clean amorphous InGaZnO4 with adsorbed HBr, coverage 0.86 per nm², reacted: split into Br (on Zn) and H (on O), 1 Br-H bond opened by r²SCAN+rVV10 (remark: not checked against measurements; one small patch, and a learned potential made the glass) -> reactive adsorption energy from the gas (negative if exothermic) -2.82 eV
aqueous cleavage of the Si-N bond of Si(SiH3)(NH2)2-NHSiH3 (a cluster model of silicon-rich nitride) by H3PO4, microsolvated by 3 extra waters, 1 mol/L etchant, associative route, not the most favorable path found by ωB97M-V/SMD//B3LYP-D4 (remark: this method missed its lab check; rough, as a constrained structure stands in for a saddle; ωB97M-V's Si-N barriers are far below those from measured etch rates) -> Δ‡G at 25 °C (greatest increase from the reactants or any preceding local minimum) 74.3 kJ/mol
gaseous RuO2Br⁻, singlet, anion of: bromodioxoruthenium by ωB97X-D3(BJ) -> vibrational zero-point energy 0.178 eV
gaseous fluorodimethylaluminium (AlMe2F), Al atom (bonded to F and 2 C), in the isolated-molecule limit by PBEsol ΔSCF on r²SCAN+rVV10 geometries (remark: its lab check passed, but lacked some of these elements; its calibration, in a metal, may not carry over) -> vacuum-referenced Al 2p3/2 core-level binding energy calibrated against one experimental peak 80.40 eV
L12 TiZn3 (Pm-3m) by rev-vdW-DF2 (remark: not checked against measurements) -> Gibbs free energy of formation at 200 °C (harmonic approximation) -0.178 eV atom⁻¹, Gibbs free energy of formation at 300 °C (harmonic approximation) -0.172 eV atom⁻¹, Gibbs free energy of formation at 400 °C (harmonic approximation) -0.166 eV atom⁻¹
amorphous InGaZnO_x (In/Ga/Zn molar ratio 1/1/4), Ga atom (bonded to 3 O and 1 H; to 4 O without the defect; 1.87 Å from the defect) at an O vacancy holding one H (charge +1; as H on metal; the missing O was bonded to 2 Ga and 1 Zn; nearest metals Zn at 1.9 Å, Ga at 1.9 Å, Ga at 1.9 Å, Ga at 3.2 Å and Ga at 3.4 Å) by HSE06 on r²SCAN geometries (remark: such values missed their lab check; a learned potential made the glass) -> ⁷¹Ga quadrupolar coupling constant C_Q 35.6 MHz
SiO2 (amorphous, free surface OH: 1.4 nm⁻²), etch step (*O)3SiF + H2O(g) → (*O)2SiF(OH) + *OH (H2O breaking the Si-O back bond), cleavage of the 1.66 Å bond of the Si initially coordinated by F at 1.58 Å and O at 1.62, 1.64 and 1.66 Å, cell area 1.45 nm² by transition-state theory on r²SCAN+rVV10 (remark: this method missed its lab check on barriers; a higher saddle may lie on the way; one patch of a glass that a learned potential made; one site of one small amorphous model; the surface is metastable, as it has a lower form) -> log10 of the reaction rate per free site in s⁻¹ from the gas phase at 1 Torr and 250 °C 2.3, log10 of the reaction rate per free site in s⁻¹ from the gas phase at 1 Torr and 600 °C 2.2, log10 of the forward rate constant (s⁻¹) at 25 °C, starting from the adsorbed reactant 1.2, log10 of the forward rate constant (s⁻¹) at 250 °C, starting from the adsorbed reactant 5.7, log10 of the forward rate constant (s⁻¹) at 600 °C, starting from the adsorbed reactant 8.1
GaF3(01-12) at its fivefold site, ligand transfer F* + SiCl2(CH3)2 → Cl* + SiFCl(CH3)2, which hands Cl to a top Ga atom (originally bonded to 5 F), 2.01 nm² cell by RPBE//r²SCAN+rVV10 (remark: r2SCAN+rVV10 missed its lab check on barriers) -> intrinsic activation energy (relative to the adsorbed reactant) 0.64 eV, relative energy of the transition state, with the separated reactants as zero 0.77 eV, E_TS − E_products(ads) 0.69 eV
diffusion of the Si self-interstitial along the Σ11 (113)[1-10] symmetric tilt grain boundary in fluorite NiSi2 by DFT-PBEsol (remark: not checked against measurements) -> migration energy barrier in the [1-10] direction 1.32 eV, migration energy barrier in the [33-2] direction 1.68 eV
diamond (carbon), H_i–V_C complex, charge -1, C3v symmetry, local vibrational mode: the highest of 2, mainly a stretch of C-H by RPBE at r²SCAN's lattice -> harmonic wavenumber 3031 cm^-1
Ru(0001) (clean surface), reaction HfCpCl3 → Hf(C5H5)Cl2* + Cl* (HfCpCl3 = trichloro(cyclopentadienyl)hafnium) at a full inhibitor layer of acetic acid (bound by AcOH → C2H3O2* + ½ H2; 7.6 per nm²), less one molecule per cell,, 10 Pa gas pressure, 1.57 nm² cell by transition-state theory on optB88-vdW//r²SCAN+rVV10 (remark: not checked against measurements; from a constrained structure, not a true saddle; the inhibitors move aside, over an unknown barrier; with estimated vibrations) -> log10(k/s⁻¹) from the adsorbed state at 250 °C -17.9
an isolated pair of neutral Ba and Ta atoms, lowest electronic state found, relative to the separate atoms by scalar-relativistic CCSD(T) (remark: not checked against measurements; lacks spin-orbit coupling, which matters here) -> interatomic potential at 1.2 Å 136.9 eV, interatomic potential at 1.3 Å 91.83 eV, interatomic potential at 1.4 Å 61.11 eV, interatomic potential at 1.5 Å 40.83 eV, interatomic potential at 1.6 Å 26.96 eV, interatomic potential at 1.8 Å 11.30 eV
bare Mo(110), ordered monolayer of the carboxylic acid C3H6O2 (R-COOH → RCOO* + ½ H2, R = ethyl), 4.09 molecules per nm², 2 per cell by optB88-vdW on rev-vdW-DF2 geometries (remark: not checked against measurements; noisy by about 0.05 eV) -> work function of the unfunctionalized surface 4.85 eV
orthorhombic PtSi (platinum monosilicide) (Pnma), unsupported (001) film with a thickness of 0.6 nm, made, atomic layers: 8, termination: Si on Pt (both faces), unrelaxed first interlayer spacing: 0.66 Å, temperature: 300 K, current direction: [100] by PBEsol + non-self-consistent spin-orbit coupling on rescaled r²SCAN geometries (remark: not checked against measurements) -> ballistic conductance per unit width at E − E_F = -0.2 eV 3.68 G₀/nm, ballistic conductance per unit width at E − E_F = -0.1 eV 3.25 G₀/nm, ballistic conductance per unit width at E − E_F = +0.1 eV 3.56 G₀/nm, ballistic conductance per unit width at E − E_F = +0.2 eV 3.42 G₀/nm
gas-phase dissociative electron attachment e⁻ + Rh(NMe2) → Rh + NMe2⁻ by PBE0-D3(BJ)//ωB97X-D3(BJ) (remark: not checked against measurements; a ground state's spin is unsure; an atom's spin-orbit lowering may be too small) -> thermochemical threshold E_th(0 K) 1.73 eV
hydroxyl-terminated α-Al2O3(0001) at a bridging OH coverage of 15.3 nm⁻², surface O atom (bonded to 2 Al, and to Si of the adsorbate; accepting an H bond from O; 0.1 Å above the adsorbate-free surface's top heavy atom) beside the adsorbed product of the step O-H* + SiH(NMe2)3 → O-SiH(NMe2)2* + HNMe2, coverage 0.73 × 10¹⁴ cm⁻² by r²SCAN on r²SCAN+rVV10 geometries (remark: the product may have lower forms) -> ground-state Bader charge of O -1.64 e, final-state Bader charge of O, including the core-hole charge -0.94 e